Calculated properties

revPBE predicts that ordered Sc0.8In0.2N (110) (I4/mmm) (9.1 Å film) has an ionization potential of 3.5 eV. BLYP+D3(BJ) gives ordered Sr0.5Ca0.5H2 (010) (Pmc21) (13.9 Å film) an ionization potential of 3.7 eV. DFT-LDA predicts that the (110) surface of TiSnS4 (Imma) (5.1 Å film) has an ionization potential of 6.0 eV. DFT (PBEsol) predicts that the (100) surface of Mg2Zn3Te5 (Imm2) (8.8 Å film) has an ionization potential of 5.5 eV. PBEsol+D3(BJ) predicts that a free-standing 2D crystal of α-Bi2Se3 (2 layers) has an ionization potential of 5.6 eV. DFT-LDA gives WZ InP (10-10) (14.6 Å film) an ionization potential of 5.2 eV. Experiment gives InP (phase not stated) an ionisation energy of 5.69 eV (photothreshold). HSE06 hybrid DFT gives Sn3SeTe2 (10-10) (P-3m1) (11.3 Å film) (remark: doubtful: the step to a band edge, which was taken from another method's bands, may not hold here) an ionization potential of 4.5 eV. PBE+D3(BJ) predicts that a free-standing 2D crystal of In3GaTe2Se2 (Cm) (1 layer) (remark: doubtful) has an ionization potential of 5.6 eV. r2SCANh gives Sc2AlN3 (110) (I4/mmm) (6.6 Å film) an ionization potential of 4.1 eV. HSE06@PBE gives CuPt-ordered In0.5Ga0.5P (11-20) (6.0 Å film) an ionization potential of 5.7 eV. HSE06@PBE predicts that ordered Ge0.5Si0.5O2 (010) (P21/c) (6.6 Å film) has an ionization potential of 9.9 eV. r2SCAN meta-GGA gives a free-standing 2D crystal of Tl2O (R-3m) (1 layer) an ionization potential of 5.0 eV. PBE+D3 gives orthorhombic CsPbBr3 (010) (9.1 Å film) an ionization potential of 5.8 eV. When CsPbBr3 (orthorhombic perovskite, Pnma) is measured, the ionisation energy is 5.3 eV (polycrystalline film, measured in air, photoelectron spectroscopy in air). PBE+D3 predicts that a free-standing 2D crystal of InGaSeTe (R3m) (2 layers) (remark: doubtful) has an ionization potential of 4.8 eV. DFT (PBE) predicts that ordered AlAs0.5Sb0.5 (11-20) (R3m) (6.3 Å film) has an ionization potential of 5.1 eV. r2SCAN+D4 predicts that a free-standing 2D crystal of monoclinic InSe (1 layer) has an ionization potential of 5.7 eV.